Calculated properties

MgAg2ZrSe4 (space group I-42m, #121) by HSE06 -> atomic volume 28 A^3/atom
strontium hexafluorotitanate (SrTiF6) (space group R-3m, #166), under biaxial strain of -2.25% in the (0001) plane by HSE06+BSE -> electron–hole binding energy of the lowest direct excitonic state 2.767 eV, energy of the first bright exciton 4.573 eV, n(589 nm) with excitonic effects 1.675
Pb2Sn2SeTe3 (space group R3m, #160) by MACE-MPA-0 (machine-learned potential) -> atomic volume 33 A^3/atom
BeCd3Te4 (space group P-43m, #215) by WC -> calculated E_g 1.1 eV
Sr4CaTe5 (space group I4/mmm) by PET-OMat-S (machine-learned potential) -> enthalpy of formation -1.7 eV/atom
TiPtSSe3 (space group Pm, #6) by r2SCAN+D3(BJ) -> lowest zone-center optical phonon frequency (negative if imaginary) 93.65 cm^-1
Cs2AgRhCl6 (space group Fm-3m) by PBEsol -> K_0 38 GPa
Pb2Sc2STe4 (space group R3m, #160) by r2SCAN+rVV10 -> average DOS within approximately ±0.2 eV of the Fermi level 0.175 states/eV per atom
molybdenum mononitride (MoN) (space group P63/mmc, #194) by HSE06 -> lowest zone-center optical phonon frequency (negative if imaginary) 124.5 cm^-1
MgCdZn3S5 (space group R3m, #160), +2% (0001) biaxial strain, out-of-plane dimension fixed by PET-OMat-S (machine-learned potential) -> E_strain 7.413 meV/atom, average in-plane stress (tensile positive) 2.601 GPa
SrCaNI (space group P-3m1, #164) by HSE06 -> calculated minimum direct energy gap 3.103 eV
SnSi5 (space group Imm2, #44) by r2SCAN (remark: doubtful) -> electron effective mass m* 0.26 mₑ